Computed values

| Compound | Symmetry | Theory | ω_p [eV] | Square root of the mean-square Fermi velocity [×10⁵ m/s] | Figure of merit ρ_0λ [×10⁻¹⁶ Ω m²] | Minimum plasma frequency [eV] | Plasma frequency along the direction where it is highest [eV] | Resistivity × MFP along the best axis [×10⁻¹⁶ Ω m²] |
|---|---|---|---|---|---|---|---|---|
| RhSi₂Y₂ | C2/m | r2SCAN | 2.36 | 3.27 | 30.9 | 1.95 | 2.66 | 23.2 |